Simulation summary

According to r²SCAN+rVV10, a surface O atom (bonded to 2 Hf, and to B of the adsorbate; level with the adsorbate-free surface's top heavy atom) beside intact adsorbed BF3 on clean (-111) face of HfO2 in the monoclinic phase (coverage 0.76 × 10¹⁴ cm⁻²) has a shortest bond length O-Hf of 2.07 Å, a longest bond length O-Hf of 2.18 Å and a bond length O-B (to the adsorbate) of 1.41 Å.
At the HSE06 level, the Nb_Zr–V_O complex in m-zirconium oxide (charge -2, spin 1/2, on the O site with 4 Zr at a mean 2.21 Å, about C1 symmetry, nucleus: O with 3 Zr at 2.04 to 2.17 Å, 3.55 Å from the atom with the most spin) shows a principal ¹⁷O hyperfine value (smallest in size) of -4.08 MHz, a principal ¹⁷O hyperfine value (middle in size) of -4.14 MHz, a principal ¹⁷O hyperfine value (largest in size) of -12.5 MHz and a core-polarization part of the isotropic ¹⁷O hyperfine coupling of 2.16 MHz.
At the r²SCAN ΔSCF level, the Hf_La–Si_La complex in A-type lanthanum(III) oxide (charge +2, atom: Si with 4 O at 1.63 to 1.68 Å, part of the defect) (remark: such values missed their lab check; the frozen core may make Si's shifts 10 to 20% too large) shows a core-level Si 2p binding-energy shift (relative to Si on La's site at charge +1) of 0.04 eV, an initial-state part of the Si 2p shift (relative to Si on La's site at charge +1) of 0.04 eV and a final-state (screening) part of the Si 2p shift (relative to Si on La's site at charge +1) of 0.00 eV.
At the rev-vdW-DF2 level, the band of the Si-C stretch of CH3 bonded to Si (9 modes per cell) on Si(111) with each topmost Si atom capped by a single CH3 group (1.2 nm² surface cell) (remark: not checked against measurements) shows an infrared intensity (per cell, field normal to the surface) of 23 km/mol.
At the r2SCAN level, an O atom (bonded to 3 Ga at 1.81 to 1.95 Å) in amorphous In-Ga-O with In:Ga = 1:5 (defect-free, melt-quenched sample 4) (remark: such values missed their lab check; a learned potential made the glass) shows a quadrupole coupling C_Q of ¹⁷O of 4.75 MHz and a field-gradient asymmetry η of 0.60.
At the r²SCAN+rVV10 level, one Cs adatom on free-standing monolayer 1H-MoS2 with one Mo replaced by Re (at its most stable site) shows a distance from the sheet's mid-plane of 4.39 Å, a Bader charge of Cs of 0.91 e and a shortest Cs-S distance of 3.41 Å.
At the RPBE//rev-vdW-DF2 level, H adatom on Ru(0001) with a preadsorbed methylcyclopentadienyl coverage of 2.5 nm⁻² (supercell area of 1.59 nm²) (remark: the same calculation in rev-vdW-DF2 missed its lab check on clean surfaces; the clean surface's cell may differ in width) shows a change in adsorption energy from the clean surface (positive if weaker) of 0.07 eV.
According to PBEsol ΔSCF on r²SCAN+rVV10 geometries, a C atom (in C5H5Mg; bonded to H, 2 C and Mg; one of 5 alike) of the adsorbed product of the step N-H* + MgCp2 → N-Mg(C5H5)* + CpH on NH/TiN(111) (1 ML, bulk-continuation N sites) (coverage 1.08 × 10¹⁴ cm⁻²) (remark: its lab check passed, but had no case like this; an idealized termination; the product may have lower forms; the hole is probably overscreened in this small cell) has a core-level C 1s binding energy (from the Fermi level, calibrated to one measured line) of 285.11 eV.